{"compound": "MgSnAsP", "space_group": "Cc", "method": "HSE06", "electronic permittivity": 8.48, "refractive index": 2.91, "birefringence": 0.102, "reflectance below the gap": 0.239, "electronic polarisability [Å³ per formula unit]": 17.7}
{"compound": "BaZn(SO4)2", "space_group": "#147", "method": "HSE06", "electronic permittivity": 2.64, "refractive index": 1.63, "birefringence": 0.009, "reflectance below the gap": 0.057, "electronic polarisability [Å³ per formula unit]": 13.5}
{"compound": "Sn3GeO8", "space_group": "#71", "method": "r²SCAN", "electronic permittivity": 4.15, "ionic permittivity": 8.32, "refractive index": 2.04, "birefringence": 0.087, "reflectance below the gap": 0.117, "electronic polarisability [Å³ per formula unit]": 16.7}
{"compound": "SrCeN2", "space_group": "#166", "method": "HSE06", "electronic permittivity": 7.23, "refractive index": 2.69, "birefringence": 0.316, "reflectance below the gap": 0.210, "electronic polarisability [Å³ per formula unit]": 11.1}
{"compound": "Sr2PdH4", "space_group": "#62", "method": "r²SCAN", "electronic permittivity": 5.87, "ionic permittivity": 8.18, "refractive index": 2.42, "birefringence": 0.055, "reflectance below the gap": 0.173, "electronic polarisability [Å³ per formula unit]": 15.0}
{"compound": "CaLa2B10O19", "space_group": "#5", "method": "HSE06", "electronic permittivity": 2.85, "refractive index": 1.69, "birefringence": 0.056, "reflectance below the gap": 0.066, "electronic polarisability [Å³ per formula unit]": 30.2}
{"compound": "Bi2CrO6", "space_group": "#41", "method": "r²SCAN", "electronic permittivity": 6.39, "ionic permittivity": 65.8, "refractive index": 2.53, "birefringence": 0.115, "reflectance below the gap": 0.187, "electronic polarisability [Å³ per formula unit]": 19.1}
{"compound": "HfNb3O6", "space_group": "R-3", "method": "HSE06", "electronic permittivity": 5.66, "refractive index": 2.38, "birefringence": 0.055, "reflectance below the gap": 0.167, "electronic polarisability [Å³ per formula unit]": 20.3}
{"compound": "Ba4LaTiNb3O15", "space_group": "#156", "method": "r²SCAN", "remark": "has imaginary modes", "electronic permittivity": 4.91, "refractive index": 2.21, "birefringence": 0.146, "reflectance below the gap": 0.143, "electronic polarisability [Å³ per formula unit]": 45.0, "highest polar longitudinal frequency [cm-1]": 856}
{"compound": "Ba2LaSbO6", "space_group": "#148", "method": "HSE06", "electronic permittivity": 3.84, "refractive index": 1.96, "birefringence": 0.018, "reflectance below the gap": 0.105, "electronic polarisability [Å³ per formula unit]": 18.7}
{"compound": "InSnO2F", "space_group": "#99", "method": "r2SCAN and r2SCAN+rVV10", "electronic permittivity": 4.49, "ionic permittivity": 26.1, "refractive index": 2.12, "birefringence": 0.082, "reflectance below the gap": 0.129, "electronic polarisability [Å³ per formula unit]": 9.75}
{"compound": "InTaO3", "space_group": "#12", "method": "r²SCAN", "electronic permittivity": 5.39, "ionic permittivity": 35.2, "refractive index": 2.32, "birefringence": 0.212, "reflectance below the gap": 0.158, "electronic polarisability [Å³ per formula unit]": 12.1}